Calculated properties

## Y3SbTe2 in Immm
r2SCAN+rVV10 results
interband ε2 (3 eV): 6.3
interband ε2 (5 eV): 9.6

## Na3La3ZrTe8 in R-3m
r2SCAN+rVV10 results
quadrupole coupling size (La): 13.0 MHz
highest NQR line (La): 2.78 MHz
field gradient Vzz (Zr): -1.05 ×10²¹ V/m²
field gradient's asymmetry (Zr): 0.00
quadrupole coupling size (Zr): 4.46 MHz
highest NQR line (Zr): 1.34 MHz

## Sr2MgAg3Ga4 in P-4m2
r2SCAN results
interband ε2 (0.5 eV): 75
interband ε2 (0.75 eV): 41
interband ε2 (1 eV): 28
interband ε2 (1.25 eV): 21
interband ε2 (1.5 eV): 18
interband ε2 (2 eV): 9.1

## ordered Ta0.25Nb0.75Zn2 in P3m1
r2SCAN results
mean Bader charge (Ta): 0.61 e
mean Bader charge (Nb): 0.68 e
mean Bader charge (Zn): -0.33 e